N on O's site with added H near the interface of amorphous SiO2 on β-Ga2O3(-201), 3.1 Å into β-Ga2O3 from interface 1
functional: HISS
remark: one site in one model; shallow levels aren't counted; the passivant doesn't stay bonded at the defect
stable charge state at EF = VBM of β-Ga2O3: 2 e
lowest-formation-energy charge state, EF at CBM of β-Ga2O3: 0.00 e

C on O's site near the interface of amorphous Al2O3 on β-Ga2O3(-201), 3.4 Å into β-Ga2O3 from interface 1
functional: TASK
remark: one site in one model; shallow levels aren't counted; includes a wider rearrangement of the stack; a more oxidized form may be more stable; its depth differs with its charge
stable charge state at EF = VBM of β-Ga2O3: 4 e
lowest-formation-energy charge state, EF at CBM of β-Ga2O3: -2 e